Simulation summary

Y3MgZn8 in R3m | r²SCAN | minimum Zn–Zn interatomic distance: 2.66 Å | dNN(Y–Zn): 3.09 Å | dNN(Mg–Zn): 3.10 Å
CaAgSi in Imm2 | r²SCAN | minimum Si–Si interatomic distance: 2.54 Å | dNN(Ag–Si): 2.63 Å | dNN(Ca–Si): 3.04 Å | dNN(Ca–Ag): 3.06 Å
MgTiNi2Sn2 in R3m | r²SCAN | dNN(Ni–Sn): 2.52 Å | dNN(Ti–Ni): 2.55 Å | dNN(Mg–Ni): 2.64 Å
LiGdBr4 in I41/a | r2SCAN+rVV10 | dNN(Li–Br): 2.51 Å | dNN(Gd–Br): 2.91 Å
V4MoSe10 in R3m | r2SCAN+rVV10 | dNN(V–Se): 2.49 Å | dNN(Mo–Se): 2.53 Å
La3Au2Si3 in Cmcm | r²SCAN | minimum Si–Si interatomic distance: 2.35 Å | dNN(Au–Si): 2.53 Å | dNN(La–Si): 3.10 Å | dNN(La–Au): 3.16 Å
VGeSb in P4/nmm | r²SCAN | minimum Ge–Ge interatomic distance: 2.57 Å | dNN(V–Ge): 2.64 Å | dNN(V–Sb): 2.79 Å
ErMn12 in I-4m2 | r²SCAN | minimum Mn–Mn interatomic distance: 2.51 Å | dNN(Er–Mn): 3.11 Å